DFT results

Crystal, Space group, Case, Functional, Remark, Result
rock-salt YTe, Fm-3m, r2SCAN-relaxed structure, GGA-PBEsol, "without dispersion, so weakly bound layers or chains may lie too far apart; the lattice has imaginary phonons at 295 K in one or more functionals", G/A (ballistic) across (001) 0.555 ×10¹⁵ S/m²; G/A (ballistic) across (110) 0.627 ×10¹⁵ S/m²; G/A (ballistic) across (111) 0.658 ×10¹⁵ S/m²
beta-Si3N4, -, "nearest-neighbor C_Si–C_N pair, charge +2, spin 1/2, on the N site with 3 Si at a mean 1.73 Å, about Cs symmetry, nucleus: N with 1 C at 1.36 Å and 2 Si at 1.80 to 1.86 Å, 2.4 Å from the atom with the most spin, mean of 2 alike", HSE, -, ¹⁴N A-tensor eigenvalue of smallest magnitude 9.98 MHz; ¹⁴N principal hyperfine coupling constant (middle by magnitude) 10.1 MHz; largest-magnitude principal value of the ¹⁴N hyperfine tensor 13.8 MHz; core contribution to A_iso(¹⁴N) -0.89 MHz
gaseous Zr(NEtMe), -, name: (ethylmethylamido)zirconium, B2GP-PLYP-D3(BJ)//ωB97X-D3(BJ), not checked against measurements; a ground state's spin is unsure; spin-contaminated; an electronic state is unsure, EA_vert 0.18 eV; adiabatic EA 0.33 eV
gaseous WCp(CO)(NO)⁺, -, "doublet, cation of: carbonyl(cyclopentadienyl)(nitrosyl)tungsten", ωB97X-D3(BJ), -, W Hirshfeld charge 0.52 e; q_Hirshfeld(Cp) 0.38 e; net Hirshfeld charge on coordinated CO 0.15 e; Hirshfeld charge on the nitrosyl ligand -0.04 e; Hirshfeld spin population on the W atom 1.01; Hirshfeld spin population on the Cp ligand 0.12
gaseous Fe(CO)4(PH3), -, name: tetracarbonyl(phosphine)iron, ωB97X-D3(BJ), -, distance from the iron centre to a ligand carbon atom 1.795 Å; distance between the iron and phosphorus atoms 2.196 Å; smallest carbon–iron–carbon angle 91 °; widest C–Fe–C angle 120 °; smallest C–Fe–P bond angle 89 °; largest C–Fe–P bond angle 180 °
amorphous indium gallium oxide with an atomic In:Ga ratio of 1:1, -, "O atom (bonded to 3 In and 1 Ga; 3.30 Å from the defect) at an O vacancy holding one H (charge +1; as H on metal; the missing O was bonded to 1 In and 2 Ga; nearest metals Ga at 1.8 Å, Ga at 2.2 Å, In at 2.5 Å, Ga at 2.8 Å and In at 3.6 Å)", HSE06 on r2SCAN geometries, such values missed their lab check; a learned potential made the glass, ¹⁷O quadrupole coupling constant (C_Q) 3.35 MHz
Al3Hf4, P6/mmm, r2SCAN-relaxed structure, r2SCAN with spin–orbit coupling + Boltzmann transport with a constant mean free path, the same calculation in r2SCAN missed its lab check; the mean Hall coefficient's sign depends on the scattering that is assumed; so anisotropic that a polycrystal's value can lie far from the mean, "ordinary R_H (B ∥ a, B → 0, 295 K) 4.13 ×10⁻¹⁰ m³/C; low-field ordinary Hall coefficient R_H at 295 K for B ∥ c -8.61 ×10⁻¹⁰ m³/C; ordinary ⟨R_H⟩ (295 K, B → 0, orientation average) -0.116 ×10⁻¹⁰ m³/C"
Ru, P63/mmc, "isolated [10-10] wire in vacuum, 0.47 nm in diameter,, 6 atoms in one repeat length", PBEsol on rescaled r2SCAN geometries, this method missed its lab check on elements' work functions, work function 4.08 eV
MnP-type NiSi(010) with 7 O/nm² at its interface with another MnP-type NiSi(010), -, "layers listed bottom to top, close-packed directions aligned", r²SCAN, this method missed its lab check; an idealized interface, W_sep at the weakest cut 1.99 J/m^2
the reaction Rh(MeCp)(chd)(g) + 24 H2O(g) → Rh(s) + 12 CO2(g) + 63/2 H2(g), -, "chd: 1,3-cyclohexadiene", CCSD(T) with measured sublimation enthalpies, -, enthalpy of reaction at 298 K 9.85 eV
"Si(111), with one H on each top Si atom", -, "band of the skeletal bend at N bonded to two C and Hf (mixed with the skeletal bend at Hf bonded to three N and Si; 3 modes per cell) at the reacting site after the step Si-H* + Hf(NEtMe)4 → Si-Hf(NEtMe)3* + HNEtMe, 1.2 nm² cell", r2SCAN+rVV10, "not checked against measurements; this method's intensities are noisy on Si and Ge, and weak ones by twofold or more; the product may have lower forms", I_IR per cell (E ⊥ surface) 9.3 km/mol
gaseous GaMe2Ph, -, name: dimethyl(phenyl)gallium, binary-encounter-Bethe (BEB) theory on Hartree-Fock orbitals with an ωB97M-V threshold, not checked against measurements, electron-impact total ionization cross section (TICS) at 10 eV 0.376 Å²; electron-impact total ionization cross section (TICS) at 12 eV 1.45 Å²; electron-impact total ionization cross section (TICS) at 15 eV 3.44 Å²; electron-impact total ionization cross section (TICS) at 20 eV 8.08 Å²; electron-impact total ionization cross section (TICS) at 30 eV 14.7 Å²; electron-impact total ionization cross section (TICS) at 50 eV 20.3 Å²
isolated neutral K–Tc atom pair, -, "spin treatment: unrestricted, state: lowest found", scalar-relativistic r2SCAN, -, ⟨S²⟩(R = 0.25 Å) 2.15; ⟨S²⟩(R = 0.3 Å) 6.01; ⟨S²⟩(R = 0.35 Å) 6.00; ⟨S²⟩(R = 0.4 Å) 2.02; ⟨S²⟩(R = 0.45 Å) 0.00; ⟨S²⟩(R = 0.5 Å) 0.00
gas-phase EI fragmentation CH3CF=CH2 + e⁻ → [CH3CCH2]⁺ + F + 2e⁻, -, parent molecule: 2-fluoropropene, PBE0-D3(BJ)//ωB97X-D3(BJ), -, 0 K thermochemical limit for the reaction 12.74 eV
2H-MoS2, P63/mmc, "Rh_Mo center, Δμ_i = 0 for all elements, relative to the elemental phases", r2SCAN+rVV10 with HSE06 band edges, not checked against measurements, "energy of defect formation with the Fermi level at the gap centre 4.07 eV; energetically most favorable charge state, Fermi level halfway between VBM and CBM 0.00 e"
amorphous gallium zinc oxide with an atomic Ga:Zn ratio of 2:1, -, "O atom (neighbours Ga at 1.86 Å (which has 4 O), Ga at 1.89 Å (3 O), Ga at 1.97 Å (4 O); 2.46 Å from the defect) at an O vacancy (charge +1; the missing O was bonded to 2 Ga and 2 Zn; nearest metals Ga at 1.8 Å, Ga at 2.0 Å, Zn at 2.5 Å, Zn at 2.5 Å and Zn at 2.8 Å)", HSE06 on r2SCAN geometries, a learned potential made the glass; this form is never the stable one in HSE06, N_s↑ − N_s↓ in the atom's PAW sphere 0.019 electrons; n_p↑ − n_p↓ within the atomic PAW sphere 0.052 electrons
a Si dangling bond (backed by three N) near the interface of Si3N4 on the polar faces of GaN, -, "1.0 Å into the amorphous Si3N4 from interface 2, the N face, (000-1), of GaN against Si3N4, total charge 0, reaction: Si• + H2 → Si-H + H", RPBE + transition-state theory with a kT/h prefactor, one path at one site in one model; not checked against measurements, log10 of the ZPE-corrected forward rate constant in s⁻¹ at 125 °C 6.9; log10 of the ZPE-corrected forward rate constant in s⁻¹ at 400 °C 9.6
Hf grown pseudomorphically on the clean ZrN(100) surface, -, -, RPBE, the same calculation in r2SCAN+rVV10 missed its lab check on wetting, "ΔE per atom for adding monolayer 1 from unstrained bulk metal (< 0 for wetting) 0.40 eV; ΔE per atom for adding monolayer 2 from unstrained bulk metal -0.19 eV; ΔE per atom for adding monolayer 3 from unstrained bulk metal 0.11 eV; surface energy change Δγ at 1 ML, with the film metal referenced to its bulk 0.62 J/m^2; first-layer binding energy per atom with respect to isolated gas-phase atoms (positive if bound) 5.49 eV"
Ta(NH2)3⁻ + NH2 channel of dissociative attachment to Ta(NH2)4 in the gas phase, -, -, CCSD(T)//ωB97X-D3(BJ), not checked against measurements; spin-contaminated, 0 K thermochemical limit for the reaction 3.80 eV
amorphous In-Ga-Zn oxide (In:Ga:Zn = 1:3:2), -, "O vacancy (charge +1; the missing O was bonded to 2 In, 1 Ga and 1 Zn; nearest metals In at 1.7 Å, Ga at 1.8 Å, Zn at 2.6 Å, In at 2.6 Å and Ga at 3.7 Å)", HSE06 on r2SCAN geometries, not checked against measurements; a learned potential made the glass; this form is never the stable one in HSE06, "RMS field spread σ_B of the whole In, Ga and H EPR hyperfine pattern about its center of gravity 326.2 mT; root-mean-square width of the entire electron spin resonance spectrum arising from indium, gallium and hydrogen hyperfine interactions (neglecting the nucleus that broadens it most) 8.7 mT; spin-density participation ratio normalised to a cell of about 170 atoms 0.043"
"Ir_6 on NH-terminated TiN(111), NH filling every site of the next N layer", -, "minimum-energy configuration found, non-reacted with the surface", GGA-PBEsol, "the same calculation in r2SCAN+rVV10 missed its lab check; a larger cell may hold a lower, longer shape; rests on an intact structure that is metastable against reacting with the surface; an idealized termination", E_b/n relative to isolated adatoms (positive = attractive) 1.00 eV; dissociation energy for loss of one atom as an isolated adatom 2.27 eV; energy required to break up into separate 4- and 2-atom clusters on the surface 3.47 eV; energy required to break up into separate 3- and 3-atom clusters on the surface 3.80 eV
"aqueous conversion of [TiO(C2H3O2)(OH)3(H2O)]²⁻ (distorted octahedral, singlet, ligand bound by 1 carboxyl O) to [TiO(C2H3O2)(OH)3]²⁻ (square pyramidal, singlet, ligand bound by 1 carboxyl O)", -, "balanced by liquid water; ligand, in any protonation state: acetate", r2SCAN-D4/SMD//B3LYP-D4 with no outer waters, not checked against measurements, standard Gibbs energy difference (products − reactants) at 25 °C -8.9 kJ/mol
"splitting of adsorbed SiCl3N(C(CH3)(NCH3))(CH3) into surface-bound SiCl3 and N,N'-dimethylacetamidinate fragments on the NiSi2(111) face terminated by silicon", -, "Me-amd: N,N'-dimethylacetamidinate", harmonic transition-state theory on optB88-vdW//rev-vdW-DF2, "the same calculation in rev-vdW-DF2 missed its lab check on barriers; a lower, chelated state may have been missed; only an estimate, as no saddle converged", log10 of the forward rate coefficient in s⁻¹ at 200 °C 3.6; log10 of the forward rate coefficient in s⁻¹ at 300 °C 5.3; log10 of the forward rate coefficient in s⁻¹ at 400 °C 6.5
clean In2O3(111) slab with the bixbyite structure, -, "ligand transfer O* + NbCl5 → O-NbCl4* + Cl*, which hands Cl to a top In atom (originally bonded to 5 O), 1.78 nm² surface cell", transition-state theory on ωB97M-V//r2SCAN+rVV10, not checked against measurements; a higher saddle may lie on the way, "log10 k (k in s⁻¹) at 150 °C, starting from the adsorbed state -0.3; log10 k (k in s⁻¹) at 250 °C, starting from the adsorbed state 2.0; log10 k (k in s⁻¹) at 350 °C, starting from the adsorbed state 3.6"